DFT results

compound & system & functional & remark & pre-reactive complex energy relative to the separated reactants (free molecule and empty glass) [eV] \\
\hline
amorphous Al2SiO5 & reaction Al-O + NH3 → Al-NH2 + H-O of one molecule with one Al-O bond, at one 1.72 Å bond picked for a low transition state and for a low product, with the attacked Al bonded to 4 O, and the leaving O to 2 Al at an angle of 169° to the bond & r2SCAN on r2SCAN+rVV10 geometries & not checked against measurements; a learned potential made the glass; other bonds change too; the search is unsure in glasses with a metal & -1.53 \\
non-crystalline Nb$_2$O$_5$ & reaction Nb-O + CH3OH → Nb-OCH3 + H-O of one molecule with one Nb-O bond, for one representative 2.05 Å Nb–O bond, attacked Nb coordinated by 7 O, leaving O by 2 Nb, Nb–O–Nb angle 110° & rev-vdW-DF2 on r2SCAN+rVV10 geometries & not checked against measurements; a learned potential made the glass; other bonds change too; the search is unsure in glasses with a metal & -0.40 \\
non-crystalline As$_2$Se$_3$ & reaction Se-Se + H2O → Se-OH + H-Se of one molecule with one Se-Se bond, at one 2.46 Å bond picked for a low transition state, with the attacked Se bonded to 1 As and 1 Se, and the leaving Se to 1 As and 1 Se at an angle of 80° to the bond & PBE0-D3(BJ) on r2SCAN+rVV10 geometries & not checked against measurements; a learned potential made the glass & -0.18 \\